DFT results

MS-PBEl predicts that SrBeSbH (space group P3m1) has a CBM effective mass of 0.47 m₀.